Computed values

Crystal  Case  Method  Remark  Number of contacts per unit area between film Ti and electrode Sr atoms [per nm²]  Shortest Ti(film)–Sr(electrode) distance [Å]  Mean separation of film Ti and electrode Sr atoms in contact across the interface [Å]  Number of contacts per unit area between film Ba and electrode Sr atoms [per nm²]  Shortest Ba(film)–Sr(electrode) distance [Å]  Mean separation of film Ba and electrode Sr atoms in contact across the interface [Å]
tetragonal-phase (P4mm) BaTiO3(001) with SrO-terminated SrRuO3(001) top and bottom contacts shorted together  9 cation planes thick, ending in TiO2, cubic perovskite SrRuO3 strained to fit the film, abrupt single-domain model, polarity named as it started, at the interface that the polarization points away from  r2SCAN+rVV10  not checked against measurements; the film lost most of its polarization as it relaxed  25.4  3.39  3.39  6.4  3.90  3.90